Computed values

PbNiIO6 in No. 149; r²SCAN; phonon contribution to the Helmholtz free energy (T = 50 K): 66 meV/atom; phonon contribution to the Helmholtz free energy (T = 100 K): 64 meV/atom; phonon contribution to the Helmholtz free energy (T = 200 K): 53 meV/atom; phonon contribution to the Helmholtz free energy (T = 298 K): 35 meV/atom; phonon contribution to the Helmholtz free energy (T = 600 K): -56 meV/atom; phonon contribution to the Helmholtz free energy (T = 1000 K): -232 meV/atom
Ba3BP3O12 in Ibca; r²SCAN; phonon contribution to the Helmholtz free energy (T = 50 K): 89 meV/atom; phonon contribution to the Helmholtz free energy (T = 100 K): 87 meV/atom; phonon contribution to the Helmholtz free energy (T = 200 K): 76 meV/atom; phonon contribution to the Helmholtz free energy (T = 298 K): 59 meV/atom; phonon contribution to the Helmholtz free energy (T = 600 K): -26 meV/atom; phonon contribution to the Helmholtz free energy (T = 1000 K): -189 meV/atom
Sr3GaN3 in P63/m; r²SCAN; phonon contribution to the Helmholtz free energy (T = 50 K): 48 meV/atom; phonon contribution to the Helmholtz free energy (T = 100 K): 45 meV/atom; phonon contribution to the Helmholtz free energy (T = 200 K): 31 meV/atom; phonon contribution to the Helmholtz free energy (T = 298 K): 8 meV/atom; phonon contribution to the Helmholtz free energy (T = 600 K): -103 meV/atom; phonon contribution to the Helmholtz free energy (T = 1000 K): -307 meV/atom
CaV2O6 in No. 12; r²SCAN; phonon contribution to the Helmholtz free energy (T = 50 K): 74 meV/atom; phonon contribution to the Helmholtz free energy (T = 100 K): 73 meV/atom; phonon contribution to the Helmholtz free energy (T = 200 K): 63 meV/atom; phonon contribution to the Helmholtz free energy (T = 298 K): 46 meV/atom; phonon contribution to the Helmholtz free energy (T = 600 K): -39 meV/atom; phonon contribution to the Helmholtz free energy (T = 1000 K): -206 meV/atom
MgZr4O9 in No. 12; r²SCAN; phonon contribution to the Helmholtz free energy (T = 50 K): 70 meV/atom; phonon contribution to the Helmholtz free energy (T = 100 K): 69 meV/atom; phonon contribution to the Helmholtz free energy (T = 200 K): 63 meV/atom; phonon contribution to the Helmholtz free energy (T = 298 K): 49 meV/atom; phonon contribution to the Helmholtz free energy (T = 600 K): -29 meV/atom; phonon contribution to the Helmholtz free energy (T = 1000 K): -187 meV/atom
BaIrTeO6 in No. 149; r²SCAN; phonon contribution to the Helmholtz free energy (T = 50 K): 66 meV/atom; phonon contribution to the Helmholtz free energy (T = 100 K): 64 meV/atom; phonon contribution to the Helmholtz free energy (T = 200 K): 53 meV/atom; phonon contribution to the Helmholtz free energy (T = 298 K): 34 meV/atom; phonon contribution to the Helmholtz free energy (T = 600 K): -58 meV/atom; phonon contribution to the Helmholtz free energy (T = 1000 K): -235 meV/atom
BiSbTe in No. 62; r²SCAN+rVV10; phonon contribution to the Helmholtz free energy (T = 50 K): 14 meV/atom; phonon contribution to the Helmholtz free energy (T = 100 K): 4 meV/atom; phonon contribution to the Helmholtz free energy (T = 200 K): -30 meV/atom; phonon contribution to the Helmholtz free energy (T = 298 K): -76 meV/atom; phonon contribution to the Helmholtz free energy (T = 600 K): -263 meV/atom; phonon contribution to the Helmholtz free energy (T = 1000 K): -571 meV/atom
Nd2O2(CN2) in No. 164; r²SCAN; phonon contribution to the Helmholtz free energy (T = 50 K): 81 meV/atom; phonon contribution to the Helmholtz free energy (T = 100 K): 79 meV/atom; phonon contribution to the Helmholtz free energy (T = 200 K): 69 meV/atom; phonon contribution to the Helmholtz free energy (T = 298 K): 52 meV/atom; phonon contribution to the Helmholtz free energy (T = 600 K): -37 meV/atom; phonon contribution to the Helmholtz free energy (T = 1000 K): -208 meV/atom
zircon-type TbVO4; r²SCAN; phonon contribution to the Helmholtz free energy (T = 50 K): 71 meV/atom; phonon contribution to the Helmholtz free energy (T = 100 K): 70 meV/atom; phonon contribution to the Helmholtz free energy (T = 200 K): 60 meV/atom; phonon contribution to the Helmholtz free energy (T = 298 K): 43 meV/atom; phonon contribution to the Helmholtz free energy (T = 600 K): -45 meV/atom; phonon contribution to the Helmholtz free energy (T = 1000 K): -215 meV/atom
V2O5 in No. 62; r²SCAN+rVV10; phonon contribution to the Helmholtz free energy (T = 50 K): 77 meV/atom; phonon contribution to the Helmholtz free energy (T = 100 K): 75 meV/atom; phonon contribution to the Helmholtz free energy (T = 200 K): 63 meV/atom; phonon contribution to the Helmholtz free energy (T = 298 K): 44 meV/atom; phonon contribution to the Helmholtz free energy (T = 600 K): -47 meV/atom; phonon contribution to the Helmholtz free energy (T = 1000 K): -220 meV/atom
CrTiSbO6 in No. 102; r²SCAN+U; phonon contribution to the Helmholtz free energy (T = 50 K): 77 meV/atom; phonon contribution to the Helmholtz free energy (T = 100 K): 76 meV/atom; phonon contribution to the Helmholtz free energy (T = 200 K): 70 meV/atom; phonon contribution to the Helmholtz free energy (T = 298 K): 58 meV/atom; phonon contribution to the Helmholtz free energy (T = 600 K): -13 meV/atom; phonon contribution to the Helmholtz free energy (T = 1000 K): -162 meV/atom
rock-salt PbSe in Fm-3m; r²SCAN+rVV10; phonon contribution to the Helmholtz free energy (T = 50 K): 13 meV/atom; phonon contribution to the Helmholtz free energy (T = 100 K): 3 meV/atom; phonon contribution to the Helmholtz free energy (T = 200 K): -32 meV/atom; phonon contribution to the Helmholtz free energy (T = 298 K): -79 meV/atom; phonon contribution to the Helmholtz free energy (T = 600 K): -268 meV/atom; phonon contribution to the Helmholtz free energy (T = 1000 K): -579 meV/atom
La2PtO4 in No. 64; r²SCAN; phonon contribution to the Helmholtz free energy (T = 50 K): 51 meV/atom; phonon contribution to the Helmholtz free energy (T = 100 K): 49 meV/atom; phonon contribution to the Helmholtz free energy (T = 200 K): 35 meV/atom; phonon contribution to the Helmholtz free energy (T = 298 K): 14 meV/atom; phonon contribution to the Helmholtz free energy (T = 600 K): -92 meV/atom; phonon contribution to the Helmholtz free energy (T = 1000 K): -290 meV/atom
Co2O(PO4) in No. 141; r²SCAN+U; phonon contribution to the Helmholtz free energy (T = 50 K): 80 meV/atom; phonon contribution to the Helmholtz free energy (T = 100 K): 79 meV/atom; phonon contribution to the Helmholtz free energy (T = 200 K): 72 meV/atom; phonon contribution to the Helmholtz free energy (T = 298 K): 57 meV/atom; phonon contribution to the Helmholtz free energy (T = 600 K): -21 meV/atom; phonon contribution to the Helmholtz free energy (T = 1000 K): -177 meV/atom
K2Be(C2O4)2 in No. 62; r²SCAN; phonon contribution to the Helmholtz free energy (T = 50 K): 110 meV/atom; phonon contribution to the Helmholtz free energy (T = 100 K): 108 meV/atom; phonon contribution to the Helmholtz free energy (T = 200 K): 98 meV/atom; phonon contribution to the Helmholtz free energy (T = 298 K): 82 meV/atom; phonon contribution to the Helmholtz free energy (T = 600 K): 5 meV/atom; phonon contribution to the Helmholtz free energy (T = 1000 K): -147 meV/atom
A-site-ordered perovskite LaCu3Fe4O12; r²SCAN+U; phonon contribution to the Helmholtz free energy (T = 50 K): 67 meV/atom; phonon contribution to the Helmholtz free energy (T = 100 K): 66 meV/atom; phonon contribution to the Helmholtz free energy (T = 200 K): 59 meV/atom; phonon contribution to the Helmholtz free energy (T = 298 K): 44 meV/atom; phonon contribution to the Helmholtz free energy (T = 600 K): -36 meV/atom; phonon contribution to the Helmholtz free energy (T = 1000 K): -198 meV/atom
BiAl(BO3)2 in No. 5; r²SCAN; phonon contribution to the Helmholtz free energy (T = 50 K): 100 meV/atom; phonon contribution to the Helmholtz free energy (T = 100 K): 98 meV/atom; phonon contribution to the Helmholtz free energy (T = 200 K): 89 meV/atom; phonon contribution to the Helmholtz free energy (T = 298 K): 74 meV/atom; phonon contribution to the Helmholtz free energy (T = 600 K): -3 meV/atom; phonon contribution to the Helmholtz free energy (T = 1000 K): -154 meV/atom
LaZr2F11 in No. 72; r²SCAN; phonon contribution to the Helmholtz free energy (T = 50 K): 49 meV/atom; phonon contribution to the Helmholtz free energy (T = 100 K): 47 meV/atom; phonon contribution to the Helmholtz free energy (T = 200 K): 33 meV/atom; phonon contribution to the Helmholtz free energy (T = 298 K): 11 meV/atom; phonon contribution to the Helmholtz free energy (T = 600 K): -97 meV/atom; phonon contribution to the Helmholtz free energy (T = 1000 K): -297 meV/atom
InAlCrF6 in No. 5; r²SCAN+U; phonon contribution to the Helmholtz free energy (T = 50 K): 51 meV/atom; phonon contribution to the Helmholtz free energy (T = 100 K): 48 meV/atom; phonon contribution to the Helmholtz free energy (T = 200 K): 32 meV/atom; phonon contribution to the Helmholtz free energy (T = 298 K): 8 meV/atom; phonon contribution to the Helmholtz free energy (T = 600 K): -104 meV/atom; phonon contribution to the Helmholtz free energy (T = 1000 K): -310 meV/atom
Y2O2(CN2) in No. 164; r²SCAN; phonon contribution to the Helmholtz free energy (T = 50 K): 86 meV/atom; phonon contribution to the Helmholtz free energy (T = 100 K): 85 meV/atom; phonon contribution to the Helmholtz free energy (T = 200 K): 77 meV/atom; phonon contribution to the Helmholtz free energy (T = 298 K): 61 meV/atom; phonon contribution to the Helmholtz free energy (T = 600 K): -19 meV/atom; phonon contribution to the Helmholtz free energy (T = 1000 K): -178 meV/atom
HoNbO4 in C2/c; r²SCAN; phonon contribution to the Helmholtz free energy (T = 50 K): 68 meV/atom; phonon contribution to the Helmholtz free energy (T = 100 K): 66 meV/atom; phonon contribution to the Helmholtz free energy (T = 200 K): 57 meV/atom; phonon contribution to the Helmholtz free energy (T = 298 K): 40 meV/atom; phonon contribution to the Helmholtz free energy (T = 600 K): -47 meV/atom; phonon contribution to the Helmholtz free energy (T = 1000 K): -217 meV/atom
Ca2(Se2O5)(SeO3) in No. 2; r²SCAN; phonon contribution to the Helmholtz free energy (T = 50 K): 64 meV/atom; phonon contribution to the Helmholtz free energy (T = 100 K): 62 meV/atom; phonon contribution to the Helmholtz free energy (T = 200 K): 51 meV/atom; phonon contribution to the Helmholtz free energy (T = 298 K): 32 meV/atom; phonon contribution to the Helmholtz free energy (T = 600 K): -64 meV/atom; phonon contribution to the Helmholtz free energy (T = 1000 K): -245 meV/atom
Ca3Ga2Ge3O12 in Ia-3d; r²SCAN; phonon contribution to the Helmholtz free energy (T = 50 K): 72 meV/atom; phonon contribution to the Helmholtz free energy (T = 100 K): 71 meV/atom; phonon contribution to the Helmholtz free energy (T = 200 K): 64 meV/atom; phonon contribution to the Helmholtz free energy (T = 298 K): 49 meV/atom; phonon contribution to the Helmholtz free energy (T = 600 K): -29 meV/atom; phonon contribution to the Helmholtz free energy (T = 1000 K): -188 meV/atom
Nb3Al2C in P4132; r²SCAN; phonon contribution to the Helmholtz free energy (T = 50 K): 54 meV/atom; phonon contribution to the Helmholtz free energy (T = 100 K): 52 meV/atom; phonon contribution to the Helmholtz free energy (T = 200 K): 43 meV/atom; phonon contribution to the Helmholtz free energy (T = 298 K): 24 meV/atom; phonon contribution to the Helmholtz free energy (T = 600 K): -72 meV/atom; phonon contribution to the Helmholtz free energy (T = 1000 K): -256 meV/atom
Cu2CdGeTe3S in Cm; r²SCAN+rVV10; phonon contribution to the Helmholtz free energy (T = 50 K): 25 meV/atom; phonon contribution to the Helmholtz free energy (T = 100 K): 19 meV/atom; phonon contribution to the Helmholtz free energy (T = 200 K): -6 meV/atom; phonon contribution to the Helmholtz free energy (T = 298 K): -42 meV/atom; phonon contribution to the Helmholtz free energy (T = 600 K): -196 meV/atom; phonon contribution to the Helmholtz free energy (T = 1000 K): -460 meV/atom
Cu3PSe3S in No. 8; r²SCAN; phonon contribution to the Helmholtz free energy (T = 50 K): 32 meV/atom; phonon contribution to the Helmholtz free energy (T = 100 K): 28 meV/atom; phonon contribution to the Helmholtz free energy (T = 200 K): 8 meV/atom; phonon contribution to the Helmholtz free energy (T = 298 K): -23 meV/atom; phonon contribution to the Helmholtz free energy (T = 600 K): -159 meV/atom; phonon contribution to the Helmholtz free energy (T = 1000 K): -399 meV/atom
Ruddlesden-Popper Sr3Mn2O7; r²SCAN+U; phonon contribution to the Helmholtz free energy (T = 50 K): 60 meV/atom; phonon contribution to the Helmholtz free energy (T = 100 K): 58 meV/atom; phonon contribution to the Helmholtz free energy (T = 200 K): 49 meV/atom; phonon contribution to the Helmholtz free energy (T = 298 K): 32 meV/atom; phonon contribution to the Helmholtz free energy (T = 600 K): -57 meV/atom; phonon contribution to the Helmholtz free energy (T = 1000 K): -233 meV/atom
BaSrZn2F8 in I-4; r²SCAN; phonon contribution to the Helmholtz free energy (T = 50 K): 41 meV/atom; phonon contribution to the Helmholtz free energy (T = 100 K): 37 meV/atom; phonon contribution to the Helmholtz free energy (T = 200 K): 20 meV/atom; phonon contribution to the Helmholtz free energy (T = 298 K): -7 meV/atom; phonon contribution to the Helmholtz free energy (T = 600 K): -130 meV/atom; phonon contribution to the Helmholtz free energy (T = 1000 K): -351 meV/atom
AgCO3 in C2/c; r²SCAN; phonon contribution to the Helmholtz free energy (T = 50 K): 95 meV/atom; phonon contribution to the Helmholtz free energy (T = 100 K): 93 meV/atom; phonon contribution to the Helmholtz free energy (T = 200 K): 82 meV/atom; phonon contribution to the Helmholtz free energy (T = 298 K): 64 meV/atom; phonon contribution to the Helmholtz free energy (T = 600 K): -22 meV/atom; phonon contribution to the Helmholtz free energy (T = 1000 K): -185 meV/atom
L10 FePd; r²SCAN; phonon contribution to the Helmholtz free energy (T = 50 K): 30 meV/atom; phonon contribution to the Helmholtz free energy (T = 100 K): 27 meV/atom; phonon contribution to the Helmholtz free energy (T = 200 K): 8 meV/atom; phonon contribution to the Helmholtz free energy (T = 298 K): -21 meV/atom; phonon contribution to the Helmholtz free energy (T = 600 K): -154 meV/atom; phonon contribution to the Helmholtz free energy (T = 1000 K): -390 meV/atom
BaTb2ZnO5 in No. 62; r²SCAN; phonon contribution to the Helmholtz free energy (T = 50 K): 50 meV/atom; phonon contribution to the Helmholtz free energy (T = 100 K): 48 meV/atom; phonon contribution to the Helmholtz free energy (T = 200 K): 35 meV/atom; phonon contribution to the Helmholtz free energy (T = 298 K): 14 meV/atom; phonon contribution to the Helmholtz free energy (T = 600 K): -92 meV/atom; phonon contribution to the Helmholtz free energy (T = 1000 K): -289 meV/atom
AgF2 in Pbcn; r²SCAN+rVV10; phonon contribution to the Helmholtz free energy (T = 50 K): 41 meV/atom; phonon contribution to the Helmholtz free energy (T = 100 K): 37 meV/atom; phonon contribution to the Helmholtz free energy (T = 200 K): 21 meV/atom; phonon contribution to the Helmholtz free energy (T = 298 K): -5 meV/atom; phonon contribution to the Helmholtz free energy (T = 600 K): -126 meV/atom; phonon contribution to the Helmholtz free energy (T = 1000 K): -344 meV/atom